According to r2SCAN+rVV10, MnSi<sub>2</sub>Bi (space group P4/nmm) has a maximum local moment m<sub>max</sub> of 2.07 μ_B, a magnetisation μ<sub>0M</sub> of 0.00 T, an unsigned degree of spin polarisation at E<sub>F</sub> of 0.00 % and an energy of the lowest non-ferromagnetic order relative to the ferromagnetic state of -30 meV per magnetic atom.
At the r2SCAN+U level, Li2Mn3GeO6 (space group P31m) shows a maximum local moment m<sub>max</sub> of 3.95 μ_B, a magnetisation μ<sub>0M</sub> of 0.00 T and an energy of the lowest non-ferromagnetic order relative to the ferromagnetic state of -118 meV per magnetic atom.